{"compound": "Nb2TaC3", "space_group": "Immm", "method": "r2SCAN", "lowest optical phonon at the zone centre (negative if imaginary) [cm⁻¹]": 126.0}
{"compound": "Al2BiScO6", "space_group": "R3", "system": "uniaxially strained by -1.6% along [0001]", "method": "PBE", "hole mass (harmonic mean over directions) [m_e]": 1.586, "energy relative to the unstrained cell [meV/atom]": 1.987, "uniaxial stress, positive in tension [GPa]": -3.413}